Simulation summary

Li$_2$CuVSe$_2$S$_2$ (P2) / r²SCAN / shear modulus: 9 GPa / modulus of elasticity in tension: 22 GPa